DFT results

compound, system, functional, remark, "H passivation (binding) energy vs. interstitial H at 1.8 Å depth in amorphous Si3N4, EF − EV = 0 in GaN, positive if bound [eV]", "H passivation (binding) energy vs. interstitial H at 1.8 Å depth in amorphous Si3N4, EF − EV = Eg/2 in GaN, positive if bound [eV]"
N vacancy with added H near the interface of Si3N4 on the polar faces of GaN, "Ga-face (0001) GaN/a-Si3N4 interface 1, 1.2 Å into the Si3N4", r²SCAN, one site in one model; the passivant doesn't stay bonded at the defect; not checked against measurements, -1.77, -1.27